formula	case	functional	remark	result
Ru(C<sub>2</sub>H<sub>4</sub>)* on Ru(10-11)	-	rev-vdW-DF2	this method missed its lab check	formation energy E<sub>f</sub> with respect to solid ruthenium and gaseous CH<sub>4</sub> and H<sub>2</sub> 1.63 eV
F on O's site in amorphous InGaZnO4	at an O site originally bonded to Ga at 1.92 Å, Zn at 1.94 Å, Zn at 1.99 Å, Zn at 2.06 Å, Fermi level at the conduction band minimum, against ½F2 and ½O2	r2SCAN	a learned potential made the glass; not checked against measurements; one site in one model; in a larger cell the conduction band may take its electrons	ΔE<sub>f</sub> (charge -1) 1.34 eV
CH<sub>3</sub>N(CH<sub>3</sub>)CH<sub>2</sub>CHN(CH<sub>3</sub>)CH<sub>3</sub> on the Al/Co-terminated (110) surface of CoAl	-	optB88-vdW//rev-vdW-DF2	the same calculation in rev-vdW-DF2 missed its lab check	ΔE<sub>f</sub> (vs. CH<sub>4</sub>(g), NH<sub>3</sub>(g), H<sub>2</sub>(g)) 4.51 eV
CH3CH adsorbed on Rh(211)	-	rev-vdW-DF2	this method missed its lab check	formation energy with CH<sub>4</sub>(g) and H<sub>2</sub>(g) as reference states 0.95 eV
CH<sub>3</sub>CO* on Cu(111)	-	r²SCAN+rVV10//rev-vdW-DF2	the same calculation in rev-vdW-DF2 missed its lab check	ΔE<sub>f</sub> (vs. CH<sub>4</sub>(g), H<sub>2</sub>O(g), H<sub>2</sub>(g)) 2.73 eV
Me-amd adsorbed on Ni/Si-terminated NiSi(111)	Me-amd: N,N'-dimethylacetamidinate	r²SCAN+rVV10//rev-vdW-DF2	the same calculation in rev-vdW-DF2 missed its lab check	ΔE<sub>f</sub> (vs. CH<sub>4</sub>(g), NH<sub>3</sub>(g), H<sub>2</sub>(g)) 2.70 eV
star-C4 adsorbed on Si-terminated MnP-type RhSi(011) (axes b < a < c)	star-C4: three bare carbon atoms around a fourth	optB88-vdW//rev-vdW-DF2	the same calculation in rev-vdW-DF2 missed its lab check	formation energy with CH<sub>4</sub>(g) and H<sub>2</sub>(g) as reference states 9.73 eV
interstitial C near the SiO<sub>2</sub>/4H-SiC interfaces on both polar faces	0.9 Å into the amorphous SiO2 from interface 2, the C face, (000-1), of 4H-SiC against SiO2, bonded to 2 O + 1 Si at charge +1, bonded to 2 O + 2 Si at charge -2, Fermi level at the VBM of 4H-SiC, against graphite	HISS	one site in one model; includes a wider rearrangement of the stack; not checked against measurements	ΔE<sub>f</sub>, charge state 0 2.29 eV